the trigonal SrZn<sub>2</sub>As<sub>2</sub>(0001)/β-PbF<sub>2</sub>(111) interface was studied in r2SCAN+rVV10 with HSE06 band edges, where its valence band step from PbF<sub>2</sub> to SrZn<sub>2</sub>As<sub>2</sub> equals 3.67 eV and its conduction band step from PbF<sub>2</sub> to SrZn<sub>2</sub>As<sub>2</sub> equals -0.666 eV.
Within r2SCAN+rVV10, D03 LaMg<sub>3</sub>(111) covered by hexagonal ScB<sub>2</sub>(10-11) is found to have a work of interfacial separation of 2.45 J m⁻², a minimum interfacial distance of 2.35 Å and a contact potential V<sub>c</sub> of 0.0854 eV.
Within r2SCAN+rVV10, TiO<sub>2</sub>(100) (P4<sub>2</sub>/mnm) covered by rock-salt NdSb(100) is found to have a minimum interfacial distance of 2.35 Å and a dipole potential step across the interface of -1.51 eV.
Within r2SCAN+rVV10 with HSE06 band edges, the monoclinic CaTiSiO<sub>5</sub>(100)/tetragonal CuInSe<sub>2</sub>(103) interface is found to have a valence band step from CuInSe<sub>2</sub> to CaTiSiO<sub>5</sub> of -3.37 eV and a conduction band step from CuInSe<sub>2</sub> to CaTiSiO<sub>5</sub> of 0.624 eV.
hexagonal YCuO<sub>2</sub>(11-22) covered by pyrite-type PdAs<sub>2</sub>(100) was studied in r2SCAN+rVV10 (remark: this method failed a lab check: work of separation), where its work of interfacial separation equals 1.06 J m⁻².
Within r2SCAN+rVV10 with HSE06 band edges, the tetragonal Ba<sub>2</sub>OTe(001)/rhombohedral InSe(0001) interface is found to have a valence band step from InSe to Ba<sub>2</sub>OTe of 0.825 eV and a conduction band step from InSe to Ba<sub>2</sub>OTe of 2.12 eV.
fcc Cu(111) covered by hexagonal Nb<sub>2</sub>AlC(0001) was studied in r2SCAN+rVV10, where its work of interfacial separation equals 4.38 J m⁻², its minimum interfacial distance equals 2.51 Å and its contact potential V<sub>c</sub> equals -0.0278 eV.
Within r2SCAN+rVV10 with HSE06 band edges, the rhombohedral RbLaO<sub>2</sub>(10-14)/tetragonal CuAlS<sub>2</sub>(110) interface is found to have a valence band step from CuAlS<sub>2</sub> to RbLaO<sub>2</sub> of -0.985 eV and a conduction band step from CuAlS<sub>2</sub> to RbLaO<sub>2</sub> of 0.625 eV.